1. triclinic Yb2Co(SO4)2(TeO3)2 in #2: r²SCAN+U shifted to the HSE06 gap onset of direct absorption at 1 per μm 3.67 eV, theoretical onset above band gap 0.40 eV, onset of direct absorption at 10 per μm 3.69 eV, direct absorption at 589 nm 0.00 per μm, efficiency of an ideal solar cell 0.5 μm thick by direct absorption 0.6 %
2. orthorhombic ZrNiRuZn in #47: r²SCAN (remark: metallic, and in good metals electrons carry most of the heat) electronic thermal conductivity by Wiedemann Franz at 300 K 48 W/(m K), bulk over shear modulus 2.41, longitudinal sound speed 5.50 km/s, transverse sound speed 2.84 km/s, mean sound speed 3.18 km/s, Debye temperature 389 K, minimum lattice thermal conductivity 1.0 W/(m K)
3. pyrite-type nickel diarsenide: r²SCAN bulk modulus 127 GPa
4. orthorhombic Sr3Ga4Sn4 in #71: r²SCAN colour CIELAB (L*) 77, colour CIELAB (a*) -1, colour CIELAB (b*) -3, colour CIELAB (C*) 3
5. V12Al3Ge in Pmmm: r²SCAN density 5.75 g/cm³
6. Th2RuSe in R-3m: r²SCAN+rVV10 energy of formation -1.19 eV per atom
7. monoclinic WMo5 in #12: r²SCAN reflectance (450 nm) 60 %, reflectance (550 nm) 58 %, reflectance (633 nm) 59 %, reflectance (650 nm) 59 %
8. cubic MgIrPtGa in #216: r²SCAN mean Bader charge (Mg) 1.64 e, mean Bader charge (Ir) -1.22 e, mean Bader charge (Pt) -1.20 e, mean Bader charge (Ga) 0.79 e
9. rhombohedral K3Tl3HgBr8 in #166: r²SCAN+rVV10 band centre from the valence band top (filled shells, Hg 5d) -5.58 eV, electrons per atom (filled shells, Br 4p) 5.6, band centre from the valence band top (filled shells, Br 4p) -1.46 eV
10. rhombohedral CaAg6F8 in #148: r²SCAN shifted to the HSE06 gap refractive index at 589 nm (across c) 1.87, refractive index at 589 nm (along c) 1.88
11. orthorhombic Y3GeO7 in #20: HSE sizes of the largest moments within atomic spheres (O) 0.44 μB
12. orthorhombic UFe5Sn in #62: r²SCAN electrons per atom (filled shells, Sn 5s) 1.3, band centre from the Fermi level (filled shells, Sn 5s) -8.17 eV, electrons per atom (filled shells, Sn 5p) 3.0, band centre from the Fermi level (filled shells, Sn 5p) -3.40 eV